DFT results

PBE+D3(BJ) run on rhombohedral Bi₄S₃Te₃ (R3m, rhombohedral), +4.5% biaxial strain in (001), no Poisson relaxation finished: E(ε) − E(0) = 36.25 meV/atom, average in-plane stress (tensile positive) = 4.009 GPa
PET-OMAD-S+D3(BJ) (machine-learned potential) run on 3R-gallium selenide, +2.4% biaxial strain in (0001), no Poisson relaxation finished: E(ε) − E(0) = 9.707 meV/atom, average in-plane stress (tensile positive) = 2.687 GPa